{"compound": "wurtzite BeO", "space_group": "P63mc", "system": "Li at an interstitial site, net charge +1 e", "method": "hybrid DFT (HSE06)", "lithium–beryllium separation for the 4th to 6th closest neighbouring beryllium atoms [Å]": 2.17, "Li–Be stretching force constant for the 4th to 6th nearest Be atoms [eV/Å²]": 3.4}